Compound	Space group	System	Theory	Remark	Result
aqueous oxidation of the Si-Si bond of Si(SiH3)2(OH)-SiH3 (a cluster model of silicon) by H2O2 with H3O⁺	-	one-step oxidation mechanism, with 3 additional explicit waters, etchant as a preformed complex at 1 M	ωB97M-V/SMD//B3LYP-D4	this method missed its lab check; the change with temperature is unreliable	Gibbs energy of activation at 80 °C taken as the largest increase from the reactants or any preceding minimum 128.3 kJ mol⁻¹; log10 of the per-bond transition state theory rate in s⁻¹ at 80 °C with 1 M preformed etchant complex -6.1
gas-phase reaction GaH2(NHtBu) → GaH + tBuNH2	-	-	CCSD(T)//PBE0-D3(BJ)	not checked against measurements	reaction enthalpy change, ΔH_rxn (298 K) 113.2 kJ mol⁻¹
O in place of one Cu atom 2.5 Å below the Cu(110) surface	-	O relaxes off the site	RPBE on rescaled rev-vdW-DF2 geometries	the same calculation in rev-vdW-DF2 missed its lab check on pure metals	E_sub (O from H₂O(g) − H₂(g), Cu to Cu(s)) 2.85 eV; energy of the impurity at this site relative to the same kind of site 3.7 Å deep (negative means more stable here) -0.03 eV
Si	Fd3̄m, cubic	constant hydrostatic P = 8 GPa, tension ∥ [100], other σ_ij relaxed, σ and ε referenced to the state under P alone	r2SCAN meta-GGA	past the first instability in r2SCAN	dilatation at 22.5% applied strain in tension 9.6 %; dilatation at 23.8% applied strain in tension 9.2 %; dilatation at 25% applied strain in tension 8.8 %; dilatation at 26.2% applied strain in tension 7.8 %; dilatation at 27.5% applied strain in tension 6.7 %
a-Si₃N₄ with 4.3 NH₂/nm² and 4.3 NH/nm²	-	reaction N-H* + MoCl5 → N-MoCl4* + HCl at a full inhibitor layer of butylamine (bound by BuNH2 → C4H11N*; 1.7 per nm²), 1.16 nm² supercell, gas pressure 10 Pa	transition-state theory on r²SCAN+rVV10	not checked against measurements; an unconfirmed saddle; its edge-sharing tetrahedra may be unusually reactive; one patch of a glass that a learned potential made; the slab has a lower form; with estimated vibrations	Arrhenius activation energy at 400 °C, relative to the adsorbed state 0.70 eV; log₁₀ of the Arrhenius prefactor for the surface reaction starting from the adsorbed state, in s⁻¹, at 400 °C 13.2; log10 of the first-order rate constant for reaction of the adsorbed species, in s⁻¹, at 400 °C 8.0; log10 of the reverse rate constant in s⁻¹ at 400 °C 11.5; log10 of the reactive uptake coefficient at 400 °C 0.0
a-In–Ga–Zn–O with cation ratio In:Ga:Zn = 1:3:6	-	O atom (bonded to 1 Ga and 3 Zn at 1.87 to 2.03 Å), defect-free, melt-quenched sample 2	LAK on r²SCAN geometries	such values missed their lab check; a learned potential made the glass; the sign means little, as η is near 1	nuclear quadrupole coupling constant C_Q of ¹⁷O -1.38 MHz
TiBr* → Ti* + Br* on Al-terminated Al₃Ti(110)	-	-	harmonic transition-state theory on rev-vdW-DF2	this method missed its lab check on barriers; the saddle has no imaginary mode on a rigid slab; the program warned about an electronic state	log10(k_rev/s⁻¹) at 300 °C, per site at unit coverages 9.4
4L-MoSe₂ (AbA/CaC/AcA/CaC)	-	bottom-up stacking notation, uppercase anions	DFT-LDA	not checked against measurements	vacuum-aligned VBM (upper-side vacuum) -5.194 eV; E_CBM w.r.t. the vacuum above the top surface -4.355 eV
bare ruthenium(0001)	-	reaction MoO2Cl2 → MoOCl* + O* + Cl* (in which further bonds part too), surface cell area 1.01 nm²	r²SCAN+rVV10	this method missed its lab check on barriers; a higher saddle may lie on the way; the adsorbed molecule has a nearly broken bond; the saddle may be that of another motion	activation energy E_a referenced to the adsorbed state 0.59 eV
the reaction CHCHCO* + O* → CCHCO* + OH* on Ni(111)	-	-	RPBE//rev-vdW-DF2	not checked against measurements	ΔE_r (each adsorbed species calculated separately) 0.32 eV
an isolated pair of neutral O and Mo atoms	-	lowest electronic state found, spin-unrestricted	scalar-relativistic r²SCAN	-	net unpaired electron count at an internuclear distance of 0.15 Å 2; net unpaired electron count at an internuclear distance of 0.2 Å 0.00; net unpaired electron count at an internuclear distance of 0.25 Å 0.00; net unpaired electron count at an internuclear distance of 0.3 Å 0.00; net unpaired electron count at an internuclear distance of 0.35 Å 0.00; net unpaired electron count at an internuclear distance of 0.4 Å 0.00
gas-phase ion-pair formation e⁻ + Mn(EtCp) → Mn⁺ + EtCp⁻ + e⁻	-	-	CCSD(T)//ωB97X-D3(BJ)	not checked against measurements	thermochemical onset at 0 K 8.17 eV
EI fragmentation of gaseous Bi(SiH₃) to Bi⁺ (Bi(SiH₃) + e⁻ → Bi⁺ + SiH₃ + 2e⁻)	-	-	PBE0-D3(BJ)//ωB97X-D3(BJ)	not checked against measurements; an atom's spin-orbit lowering may be too small	thermochemical onset at 0 K 9.40 eV
beryllium–carbon neutral-atom pair in isolation	-	lowest-energy electronic solution found, interaction potential in units of the bare nucleus–nucleus Coulomb energy	scalar-relativistic r²SCAN	not checked against measurements	V(r)/[Z₁Z₂e²/(4πε₀r)] at a separation of 0.6 Å 0.0832; V(r)/[Z₁Z₂e²/(4πε₀r)] at a separation of 0.7 Å 0.0634; V(r)/[Z₁Z₂e²/(4πε₀r)] at a separation of 0.8 Å 0.0473; V(r)/[Z₁Z₂e²/(4πε₀r)] at a separation of 0.9 Å 0.0334; V(r)/[Z₁Z₂e²/(4πε₀r)] at a separation of 1 Å 0.0223; V(r)/[Z₁Z₂e²/(4πε₀r)] at a separation of 1.1 Å 0.0112
gaseous GaH3(thf)	-	name: trihydrido(tetrahydrofuran)gallium	ωB97M-V//ωB97X-D3(BJ)	-	positive-ion energy change on relaxing from the neutral's geometry -1.16 eV
MgNi₂Sn	Fm3̄m, cubic	-	r²SCAN + Boltzmann transport	this method missed its lab check	phonon contribution to the electrical resistivity at 295 K 8.48 μΩ·cm; phonon contribution to the electrical resistivity at 373 K 10.8 μΩ·cm; phonon contribution to the electrical resistivity at 673 K 19.7 μΩ·cm
supported Mo_6 cluster on bare AlN(101̄0)	-	lowest-energy structure found, unreacted with the surface	HSE06+D3(BJ)//r²SCAN+rVV10	the same calculation in r2SCAN+rVV10 missed its lab check; a larger cell may hold a lower, longer shape; the flat form isn't level	binding energy per atom relative to isolated adatoms (positive = bound) 1.74 eV; E_b = (E_slab + n E_atom − E_cluster/slab)/n 4.09 eV; fragmentation energy into adsorbed clusters of 4 and 2 atoms 2.53 eV
sapphire (Al₂O₃)	-	oxygen vacancy (V_O), μ_tot(q = +2) = 0 μB, μ_tot(q = +1) = 1 μB	HSE06 hybrid DFT	-	mass-weighted displacement ΔQ between charge states +2 and +1 1.82 amu^½ Å; largest shift in atomic position between the relaxed +2 and +1 charge states 0.18 Å
titanium–tin neutral-atom pair in isolation	-	lowest state identified, spin-unrestricted SCF	scalar-relativistic MP2	unlike r2SCAN's	net unpaired electron count at an internuclear distance of 0.5 Å 4; net unpaired electron count at an internuclear distance of 1.4 Å 0.00; net unpaired electron count at an internuclear distance of 1.5 Å 0.00; net unpaired electron count at an internuclear distance of 2 Å 0.00; net unpaired electron count at an internuclear distance of 2.4 Å 0.00
Si–O bond cleavage by HF in the low-k organosilicate cluster model Si(CH₃)(OH)₂-OSiH₃ in aqueous solution	-	1 M etchant, 3 more waters treated explicitly, associative channel	ωB97M-V/SMD//B3LYP-D4	this method missed its lab check	complexation free energy at 25 °C (reactant complex minus separated reactants) 17.8 kJ mol⁻¹; Gibbs free energy of the first transition state (Si-F bond formation and H transfer) relative to the separated reactants at 25 °C 71.5 kJ mol⁻¹; ΔG(INT1, adduct) at 25 °C relative to separated reactants 64.2 kJ mol⁻¹; relative Gibbs energy of the adduct INT2 (25 °C, separated reactants as zero) 45.0 kJ mol⁻¹; Gibbs free energy of the product complex relative to the separated reactants at 25 °C 8.8 kJ mol⁻¹
titanium–indium neutral-atom pair in isolation	-	positive sign corresponds to δ+ on In, lowest electronic state obtained	scalar-relativistic r²SCAN	-	dipole moment at a separation of 0.6 Å -3.78 D; dipole moment at a separation of 0.7 Å -2.82 D; dipole moment at a separation of 0.8 Å -2.43 D; dipole moment at a separation of 0.9 Å -2.71 D; dipole moment at a separation of 1 Å -3.36 D; dipole moment at a separation of 1.1 Å -0.75 D
amorphous form of AlF₃	-	reaction Al(hfac)3* → Al vacancy + Al(hfac)3(g) at a top Al atom (originally bonded to 5 F), 1.39 nm² supercell	RPBE//r²SCAN+rVV10	not checked against measurements; a state may be metastable; crowded by its periodic images; one site of one small amorphous model	desorption energy of the volatile etch product -0.76 eV
α-cristobalite SiO₂(101) surface with 4.9 single silanol groups/nm²	-	reaction O-AlEt2* + H → O-AlEt(CH2CH2)* + H2 (hydrogen abstraction by a radical; following O-H* + AlEt3 → O-AlEt2* + C2H6; the grafted Al is bonded to one O and one OH of the surface), cell area 1.63 nm²	HSE06-D3(BJ)//r²SCAN+rVV10	not checked against measurements; no other adsorption site was searched	adsorption energy prior to reaction (negative values indicate binding) 0.04 eV
bcc W/B20 CoSi interface with W(110) ∥ CoSi(001) as the contact planes	-	listed bottom to top, common cell with 8:3 surface unit cells, peak strain 1.9%, successive crystals' close-packed directions rotated 10°	r²SCAN + Landauer transport	this method missed its lab check on sharp joins of pure metals; an idealized interface; sensitive to the cell, as the crystal has few channels	resistance–area product (RA) 26.7 fΩ m²; electron reflection coefficient R (mean), bottom W side incidence 96.5 %; R̄ for electrons incident from the upper CoSi 55.5 %; areal Landauer conductance 0.02842 ×10¹⁵ S/m²